When CCHCHCHCHC on Al/Ru-terminated RuAl(110) is calculated with rev-vdW-DF2, the shortest bond from adsorbate C to surface Ru is 1.88 Å, the shortest bond from adsorbate C to surface Al is 2.52 Å and the longest C-C bond length within the adsorbate is 1.52 Å.